## Zr3Sn (space group P63/mmc)
DFT (PBEsol) results
formation energy: -0.43 eV per atom